First-principles data

Q: What does r2SCAN with semicore states give for an O atom (bonded to 3 In at 2.04 to 2.13 Å) in amorphous InGaZnO4 with a low mass density of 4.75 g cm⁻³ (undefected host, quenched structure no. 1) (remark: such values missed their lab check; a learned potential made the glass)?
A: The quadrupole coupling C_Q of ¹⁷O is 5.55 MHz.

Q: What does LAK on r2SCAN geometries give for an O atom (bonded to 1 In and 2 Ga at 1.81 to 2.12 Å) (the lower in coupling of 2 such) in amorphous In-Ga mixed oxide with a molar In-to-Ga ratio of 1:1 (undefected host, quenched structure no. 4) (remark: such values missed their lab check; a learned potential made the glass)?
A: The quadrupole coupling C_Q of ¹⁷O is 3.66 MHz.